Calculated properties

| compound | case | theory | remark | stable charge state across the Si0.5Ge0.5 band gap [e] |
|---|---|---|---|---|
| Si dangling bond (backed by two Si and one Ge) with added Cl near the interface of SiO2 on Si0.5Ge0.5(001) strained to Si | depth in Si0.5Ge0.5 = 0.8 Å, relative to interface 2 | HISS | one site in one model; shallow levels aren't counted; a lower structure may be missing | 0.00 |